DFT results

GGA-PBE run on GeSi2O6 (C2), neutral oxygen vacancy defect (site 2 of 3), 36-atom cell, from the pure elements finished: formation energy = 5.3 eV
PET-OMat-S (machine-learned potential) run on TaNb3C4 (P-6m2), neutral tantalum on the niobium site (site 2 of 2), 32-atom cell, from the pure elements finished: formation energy = -0.2 eV
GGA-PBEsol run on ZrTiSi4 (Amm2), neutral silicon vacancy defect (site 2 of 4), 30-atom cell, from the pure elements finished: formation energy = 1.4 eV
MACE-MPA-0 (machine-learned potential) run on Hf3WC4 (R-3m), neutral carbon vacancy defect (next to 6 Hf), 32-atom cell, from the pure elements finished: formation energy = 1.3 eV